{"formula": "In3Au3Sb", "sg": "R-3", "case": "tin dopant on an indium site, 1 in 12", "xc": "PBEsol", "density of states within about 0.4 eV of the Fermi level [states/eV per atom]": 0.374}